First-principles data

tungsten (space group Im-3m), vacancy-trapped nitrogen, vacancies in thermal equilibrium, N2 partial pressure of 1 bar, neglecting compound formation / r²SCAN+rVV10 on rescaled r²SCAN geometries (remark: not checked against measurements) / log10 of the solubility in N atoms per host atom (100 °C) -36.3 / log10 of the solubility in N atoms per host atom (400 °C) -21.8 / log10 of the solubility in N atoms per host atom (800 °C) -15.0
metallic rhodium (space group Fm-3m), N interstitial (N(i)), in equilibrium with NH3 and H2 at 1 bar each, compound phases excluded / r2SCAN meta-GGA (remark: this method missed its lab check on heats of solution) / log10 of the solubility in N atoms per host atom (100 °C) -31.1 / log10 of the solubility in N atoms per host atom (400 °C) -16.7 / log10 of the solubility in N atoms per host atom (800 °C) -9.7
vanadium (space group Im-3m), vacancy-trapped nitrogen, vacancies in thermal equilibrium, NH3 and H2 partial pressures of 1 bar each, neglecting compound formation / r2SCAN meta-GGA (remark: not checked against measurements; run without spin, though r2SCAN would give the crystal moments; a site further from the vacancy may bind it more; beyond the dilute limit, so only a formal value) / log10 of the solubility in N atoms per host atom (100 °C) 0.0 / log10 of the solubility in N atoms per host atom (400 °C) 0.9 / log10 of the solubility in N atoms per host atom (800 °C) 1.5
cobalt (space group P6_3/mmc), vacancy-trapped nitrogen, ferromagnetic, equilibrium vacancy concentration, NH3 and H2 at 1 bar each, assuming no compound formation / r²SCAN on rescaled RPBE geometries (remark: not checked against measurements; this functional tends to overestimate metals' moments) / log10 of the solubility in N atoms per host atom (100 °C) -34.5 / log10 of the solubility in N atoms per host atom (400 °C) -18.2 / log10 of the solubility in N atoms per host atom (800 °C) -10.4